First-principles data

Ru2CrGe (Fm-3m), (111) surface, ending in half a plane of Ge over Ru, from the bulk band edges
functional: DFT-HSE06
CBM depth below vacuum: 3.77 eV

YCr4C4 (I4/m, #87), (130) face, Cr-terminated, with CrC beneath
functional: DFT-r2SCAN
magnetic moment within the atomic spheres of the uppermost Cr atoms: 2.02 Bohr magnetons

Mg5Se4S (Immm, #71), Se interstitial (Se_i)
functional: r2SCAN with HSE06 band edges
number of unpaired spins in charge state +2: 0.00
number of unpaired spins in charge state +1: 1
number of unpaired spins in charge state 0: 0.00

RuMo2S4 (P-1, #2), (100) face, S-terminated, with MoS beneath, from the bulk band edges
functional: DFT-r2SCAN
ionization potential: 5.30 eV

MgGe0.75Si0.25P2 (I-42d, #122), random-alloy phase
functional: DFT-HSE06
computed bandgap: 2.07 eV

yttrium ruthenate (Y2Ru2O7) (Fd-3m, #227), (110) face, terminated by a half layer of O, with a half layer of YRu, a half layer of O and YRuO3 beneath
functional: DFT-r2SCAN
surface energy γ: 1.49 J m⁻²

orthorhombic yttrium cobaltite, Y interstitial (Y_i), chemical potentials set by the host's decomposition products
functional: r2SCAN with HSE06 band edges
remark: further charges may be stable
E_form (EF at midgap): 8.43 eV

SrSiN2 (P2_1/c, #14), Sr interstitial (Sr_i)
functional: r2SCAN with HSE06 band edges
remark: further charges may be stable
(+2/+1) level relative to the valence band maximum: 3.08 eV
(+2/+1) level's depth below the conduction band minimum: 1.00 eV
(+1/0) level relative to the valence band maximum: 3.65 eV
(+1/0) level's depth below the conduction band minimum: 0.43 eV